Simulation summary

* pentatitanium trisilicide (space group P6₃/mcm), iridium incorporated on the silicon sublattice: r2SCAN local magnetic moment on Ir 0 Bohr magnetons, relaxation volume 2.7 Å3, minimum Ir-Ti distance 2.62 Å, minimum Ir-Si distance 2.88 Å